Calculated properties

* FeSi-type ruthenium monosilicide in P213: LDA softest optical mode frequency at q = 0 (negative if unstable) 163.1 cm-1